DFT results

Calculations on cubic PbTiO3 with PW91 yield a Hill shear modulus of 94.62 GPa, a Hill-averaged Young's modulus of 241.4 GPa, an elastic stiffness constant C11 of 297.5 GPa, an elastic stiffness constant C12 of 120.3 GPa and an elastic stiffness constant C44 of 98.88 GPa. In the lab, it shows a C11 of 234 GPa (cubic paraelectric, 783 K) and a C44 of 62 GPa (cubic paraelectric, 783 K). In the lab, PbTiO3 (P4mm) shows a Young's modulus of 81 GPa (298 K).

With HSE06, we obtain for PbCdSe2 (space group No. 166) a calculated Eg^dir of 1.232 eV.

With PBEsol, we obtain for TaSbO5 (space group No. 107) (remark: doubtful) a harmonic mean of the directional hole effective masses of 1.455 m_0.

With PBE, we obtain for Co2Cu2AlGaAs2 (space group Pm) (-1.2% biaxial strain in the (100) plane) a lattice parameter a of 5.854 Å, a unit-cell parameter b of 3.304 Å, a unit-cell edge length c of 5.786 Å, a ρ of 7.293 g/cm^3, an avg. NN distance rNN of 2.351 Å and a minimum first-shell distance around Ga of 2.395 Å.

Calculations on Co3Pd3In2Bi2 (space group No. 25) with PET-OMat-S (machine-learned potential) yield a mean atomic volume of 19 Å^3/atom.

Calculations on InAlN2 (space group No. 156) (-1.5% uniaxial strain along [0001]) with PBE+D3(BJ) yield a calculated electronic band gap of 0.7 eV. In the lab, Al0.5In0.5N (alloy, wurtzite, P63mc) shows an optical gap of 2.56 eV (film, sputtered on sapphire, degenerate n-type 10^20-10^21 cm-3, Burstein-Moss shifted).

With WC, we obtain for Fe2PtCo9 (space group No. 123) a DOS near EF (about ±0.4 eV) of 1.262 states/eV per atom, a spin polarization near the Fermi level of -30.55 % and a largest atomic spin magnetic moment of 2.397 Bohr magnetons.

Calculations on ScFe4AlN2 (space group No. 187) with PBEsol (remark: not the ground state) yield a ρ of 6.111 g/cm^3, an avg. NN distance rNN of 2.103 Å, a lattice parameter a of 2.862 Å, a unit-cell edge length c of 12.39 Å and an average Fe-site bond length (3 nearest neighbors) of 1.901 Å.

Calculations on LiSbS2 (space group No. 123) with PET-MAD-S 1.6+D3(BJ) (machine-learned potential) yield a mean atomic volume of 20 Å^3/atom.

Calculations on Al2PN (space group No. 115) with PBE yield an incompressibility of 118 GPa.

Calculations on KLaTiNbO6 (space group No. 216) (-0.8% uniaxial strain along [111]) with PBEsol yield a mean atomic volume of 12 Å^3/atom.

Calculations on Ge5SiN8 (space group No. 6) (-1% uniaxial strain along [010]) with MACE-MPA-0 (machine-learned potential) yield a strain energy per atom of 1.235 meV atom⁻¹ and an applied uniaxial stress (σ > 0 for tension) of -3.230 GPa.

Calculations on Hf2Sn2PtSe10 (space group No. 156) with LDA yield an enthalpy of formation of -0.7 eV atom⁻¹.

With HSE06@PBE, we obtain for PAsO4 (space group No. 62) (-1% biaxial strain in the (100) plane) a calculated electronic band gap of 6.5 eV.

Calculations on Na2MnGeS4 (space group No. 121) (-1.2% biaxial strain in the (110) plane) with PBEsol yield a mean atomic volume of 19 Å^3/atom.

With r2SCAN, we obtain for W2Mo (space group Fmmm) (-0.75% uniaxial strain along [010]) a maximum distance from W to its first-shell neighbors of 2.754 Å and an average strain perpendicular to the loading direction of 0.209 %.

Calculations on Ge2SeTe (space group No. 31) (+2.25% shear strain between [001] and [010]) with GW (G0W0 from PBEsol) yield a calculated Eg^dir of 0.870 eV.

With MACE-MPA-0 (machine-learned potential), we obtain for CoPt3Ge2Si2 (space group No. 6) a softest optical mode frequency at q = 0 (negative if unstable) of 53.70 cm^-1.

With LDA, we obtain for elpasolite Cs2LiYCl6 (space group No. 225) (-2.4% uniaxial strain along [001], other dimensions held) a strain energy per atom of 2.825 meV atom⁻¹ and an applied uniaxial stress (σ > 0 for tension) of -1.449 GPa.

Calculations on rock-salt SnAs (space group Fm-3m) (+3.6% shear strain between [110] and [001]) with PBEsol yield an avg. NN distance rNN of 2.859 Å, a minimum first-shell distance around As of 2.859 Å and a maximum distance from As to its first-shell neighbors of 2.859 Å.

Calculations on In3NPAs (space group No. 156) with r2SCAN yield an incompressibility of 74 GPa.

Calculations on Co2InSb (space group P21) (+0.75% uniaxial strain along [001]) with LDA (remark: doubtful: the average over energy may be far from the value at the Fermi level itself, and can even change the other way) yield a DOS near EF (about ±0.2 eV) of 0.628 states/eV per atom.

Calculations on Cd2SeTe (space group No. 115) with PET-OMAD-S+D3(BJ) (machine-learned potential) yield a softest optical mode frequency at q = 0 (negative if unstable) of 29.99 cm^-1.

Calculations on Ru4C3Si (space group No. 146) with PBEsol yield a DOS near EF (about ±0.2 eV) of 0.478 states/eV per atom.